Simulation summary

Q: What does the study of doping limits (r²SCAN, against HSE06's band edges) give for monoclinic ErLiO$_{8}$W$_{2}$ in P2/c?
A: The n-type doping limit below the conduction-band bottom is 0.77 eV and the p-type doping limit above the valence-band top is 2.20 eV.